DFT results

| Crystal | Symmetry | Method | Result |
|---|---|---|---|
| Al2SnS4 | Cccm | DFT-HSE06 | electronic permittivity 6.44; refractive index 2.54; birefringence 0.202; reflectance below the gap 0.189; electronic polarisability 24.5 Å³ per formula unit |
| AuAsSe | Pca21 | r2SCAN and r2SCAN+rVV10 | electronic permittivity 16.1; ionic permittivity 1.68; refractive index 4.02; birefringence 1.369; reflectance below the gap 0.362; electronic polarisability 13.9 Å³ per formula unit |
| MgZnSe2 | Pmn21 | DFT-HSE06 | electronic permittivity 5.04; refractive index 2.24; birefringence 0.037; reflectance below the gap 0.147; electronic polarisability 13.3 Å³ per formula unit |
| zircon-type DyVO4 | - | DFT-HSE06 | electronic permittivity 3.80; refractive index 1.95; birefringence 0.179; reflectance below the gap 0.103; electronic polarisability 9.16 Å³ per formula unit |
| Mg2Ti3O8 | P63mc | DFT-HSE06 | electronic permittivity 4.19; refractive index 2.05; birefringence 0.387; reflectance below the gap 0.118; electronic polarisability 17.4 Å³ per formula unit |
| La3As5O12 | I-43m | DFT-HSE06 | electronic permittivity 3.92; refractive index 1.98; birefringence 0.000; reflectance below the gap 0.108; electronic polarisability 38.5 Å³ per formula unit |
| Ba2CoB6O12 | R-3 | r2SCAN+U and HSE06 | electronic permittivity 2.87; ionic permittivity 4.45; refractive index 1.69; birefringence 0.113; reflectance below the gap 0.066; electronic polarisability 22.1 Å³ per formula unit |
| Al10Si2O19 | Pm | DFT-HSE06 | electronic permittivity 2.59; refractive index 1.61; birefringence 0.041; reflectance below the gap 0.055; electronic polarisability 28.7 Å³ per formula unit |